Q: What does DFT (r2SCAN) give for SrRhF6 (#148)?
A: The formation energy is -2.68 eV per atom.

Task: estimate the DFT (r2SCAN) result for Nb4Ru5Ir (#2).
Answer: absorption of a small sphere in water (400 to 700 nm) 7.0 μm²/μm³ and absorption of a small sphere in water (700 to 1350 nm) 2.9 μm²/μm³

Q: What does DFT (r2SCAN) give for EuMg2Cu9 (#194)?
A: The field gradient Vzz (Eu) is 5.86 ×10²¹ V/m², the field gradient's asymmetry (Eu) is 0.00, the quadrupole coupling size (Eu) is 128 MHz, the highest NQR line (Eu) is 38.4 MHz, the field gradient Vzz (Mg) is 0.08 ×10²¹ V/m² and the field gradient's asymmetry (Mg) is 0.00.

Task: estimate the r²SCAN+rVV10 result for PS (#14).
Answer: formation energy -0.18 eV per atom
As measured, P4S4 (phase not stated) has a formation enthalpy of -170.5 kJ/mol (298 K).